Computed values

Formula & Space group & Case & Functional & Formation energy E_f [eV] \\
\hline
cubic ordered Hf0.5Zr0.5Zn2 & F-43m, No. 216 & neutral zinc vacancy, 24-atom supercell, referenced to the pure elements & r²SCAN & 1.93 \\